Calculated properties

the argon–cesium neutral-atom pair in isolation (lowest electronic state located, positive if the negative end points away from Cs) was studied in scalar-relativistic r²SCAN, where its electric dipole moment at an internuclear distance of 0.25 Å equals 2.48 D, its electric dipole moment at an internuclear distance of 0.3 Å equals 0.85 D, its electric dipole moment at an internuclear distance of 0.35 Å equals 1.04 D, its electric dipole moment at an internuclear distance of 0.4 Å equals -2.44 D, its electric dipole moment at an internuclear distance of 0.45 Å equals -4.96 D and its electric dipole moment at an internuclear distance of 0.5 Å equals -4.86 D. Sn on the Si site (Sn_Si) in alpha-quartz silicon dioxide (space group #154) (total spin moment of 0 μB in the 0 charge state and 1 μB in the -1 charge state) was studied in HISS (remark: the same atoms are lower as another defect; one vibration describes it poorly; such barriers missed their lab check, and real ones can be far lower), where its classical electron capture barrier at charge 0 from the configuration coordinate diagram equals 0.00 eV and its Marcus barrier height for electron trapping at the defect with charge 0 equals 0.00 eV. The reaction [S]* + Mo(CO)6 → [S]Mo(CO)5* + CO at a full inhibitor layer of hexanethiol (bound by HexSH → C6H13* + S* + ½ H2; 2.6 per nm²) on bare (110) face of molybdenum (at a gas pressure of 10 Pa, in a 1.54 nm² simulation cell) was studied in transition-state theory on rev-vdW-DF2//r²SCAN+rVV10 (remark: not checked against measurements; an unconfirmed saddle; with estimated vibrations), where its lg(k/s⁻¹) for the reaction starting from the adsorbed state, 250 °C equals 1.3. An unsupported nanowire of diameter 0.42 nm with its axis along [100], made of TiSi (titanium monosilicide) (space group #62) (6 atoms per unit cell, composition Ti3Si3) was studied in PBEsol on rescaled r²SCAN geometries (remark: this method missed its lab check on elements' work functions; partly reconstructed from the ideal cut; counted from a Fermi level inside its gap), where its WF equals 4.16 eV. Within RPBE, P segregant at the Σ11 (113)[1-10] STGB in fcc Ir (0.86 nm² per solute atom) (remark: only its sign in r2SCAN was checked against measurements) is found to have a Rice-Wang embrittlement energy per solute atom, signed negative for embrittlers and positive for cohesion enhancers, solute not redistributed after cleavage of -1.87 eV. Si (Fd-3m) with Al on 1.56% of the Si sites (7.7×10²⁰ cm⁻³) (periodic array of neutral dopants, at the undoped r2SCAN lattice) was studied in r2SCAN meta-GGA (remark: not checked against measurements), where its change in the Fermi level's distance below the VBM on including SOC (rigid bands of the undoped host holding as many holes) equals 0.015 eV. Within r²SCAN ΔSCF on r²SCAN+rVV10 geometries, a Si atom (in Cl2Si; bonded to 2 Cl, and to O and Ru of the surface) of reacted SiHCl3 (split into Cl2Si (on O and Ru), H (on Ru) and Cl (on Ru)) on Ru(0001), with a quarter layer of O in hcp hollows (2×2) (coverage 0.99 per nm²) (remark: its lab check passed, but had no case like this; other products may be lower) is found to have a Si 2p3/2 core-level binding energy relative to EF (calibrated against one experimental peak) of 100.65 eV. LaNi2B2C (lanthanum nickel borocarbide) (space group #139) (geometry optimized at the r²SCAN level) was studied in r²SCAN + spin-orbit coupling + Boltzmann transport with a constant relaxation time (remark: the same calculation in r2SCAN missed its lab check on Hall coefficients for a constant mean free path; a component's sign depends on the scattering that is assumed), where its ordinary Hall effect (OHE) coefficient in a weak a-axis magnetic field at 295 K (negative for electrons) equals -0.947 ×10⁻¹⁰ m³/C, its weak-field ordinary Hall constant at 295 K for a c-axis field (positive if hole-like) equals -0.269 ×10⁻¹⁰ m³/C and its ordinary RH at 295 K (low-field limit, directional average, negative if electron-like) equals -0.721 ×10⁻¹⁰ m³/C.